Q: What does r²SCAN give for Al on Hf's site next to La on Hf's site in monoclinic HfO2 (P21/c) (charge -2) (remark: such values missed their lab check, which had only other elements; the frozen core may make Hf's shifts 10 to 20% too large)?
A: The Hf 4f binding energy shift relative to defect-free bulk in the initial-state approximation (single atom 2.9 Å from the defect centre) is -0.71 eV and the Hf 4f binding energy shift relative to defect-free bulk in the initial-state approximation (single atom 3.0 Å from the defect centre) is -0.44 eV.